According to ωB97M-V/SMD//B3LYP-D4, the Ga(OH)2(H2O)-AsH2 + H2O2 reaction in water (Ga–As bond oxidation, cluster model of GaAs) (stepwise oxidation mechanism, 6 additional explicit waters, etchant concentration 1 mol/L) (remark: this method missed its lab check; includes the metal's uptake of water; the metal may hold too few waters) has a ΔE_elec of the reactant complex vs. separated reactants of -76.5 kJ/mol, an electronic energy of the first transition state relative to the separated reactants (Ga-O forms, Ga-O breaks and 2 H transfers) of -19.1 kJ/mol, an electronic energy, with respect to the isolated reactants, of the intermediate with the bond unbroken and a new group other than H2O bound to the metal centre of -75.3 kJ/mol and an electronic energy of the product complex relative to the isolated reactants of -380.6 kJ/mol.